HSE06 gives MnPt2Cd (P4/mmm) a net magnetic moment μ of 0.00 μ_B/atom.

PBEsol gives FePd (Pm-3m) (remark: not the ground state) a net magnetic moment μ of 1.69 μ_B/atom. Experimentally, FePd (disordered fcc, Fm-3m) has a saturation moment per atom of 1.5 μB (298 K, atomically disordered).

r2SCAN predicts that Na3PuO4 (Fmmm) (+3.6% biaxial (001) strain at constant perpendicular cell length) has a net magnetic moment μ of 0.38 μ_B/atom.

WC predicts that CsMnC3N3 (Fm-3m) (uniaxial [111] strain of -2.25%) has a net magnetic moment μ of 0.12 μ_B/atom.

r2SCAN predicts that Mn2Cu9Sb (P4/mmm) has a net magnetic moment μ of 0.75 μ_B/atom.

rVV10 predicts that L12 Ni3In (applied [110]–[001] shear of +5.4%) has a net magnetic moment μ of 0.18 μ_B/atom.

HSE06+D3(BJ) predicts that Mo4ReS9Te (Cm) (biaxially strained by -2.4% in the (001) plane) has a net magnetic moment μ of 0.06 μ_B/atom.

mBEEF gives FePtSi (P63/mmc) (lattice parameters set to FeNiSi values) a net magnetic moment μ of 0.72 μ_B/atom.

HSE06 predicts that CoAgCu6 (P2/m) has a net magnetic moment μ of 0.28 μ_B/atom.

r2SCAN predicts that MnCu4S5 (I-4) (remark: doubtful) has a net magnetic moment μ of 0.23 μ_B/atom.

PBEsol gives YCo3 (R-3m) (uniaxial [0001] strain of +1.6%) a net magnetic moment μ of 0.85 μ_B/atom. Experimentally, unstrained YCo3 (R-3m) has a saturation moment per atom of 0.38 μB (crystalline, average Co moment).

LDA predicts that W2FeB2 (P4/mbm) (+1.5% uniaxial strain along [001], other dimensions held) has a net magnetic moment μ of 0.29 μ_B/atom.